According to DFT (r2SCAN), La₂Lu₂Te₂SeS (No. 10) has a mean distance from La to its 6 nearest neighbours of 3.027 Å and a mean distance from Lu to its 6 nearest neighbours of 3.033 Å.
According to DFT (r2SCAN), La3LuTe2SeS (Pm) has a mean distance from La to its 6 nearest neighbours of 3.120 Å and a mean distance from Lu to its 6 nearest neighbours of 2.957 Å.